Crystal, Symmetry, Method, Volume [Å³ per atom]
tetragonal Pt₄Te, "P4̄2₁c, no. 114", r²SCAN, 17.4